Ag2AsCu4PS8 (space group #6) by HSEsol (remark: doubtful: it includes the strain energy of another functional's geometry) -> energy of mixing ΔE_mix (reference states: AgCu2PS4 and AgCu2AsS4, both in space group Pmn21) 1.130 meV/atom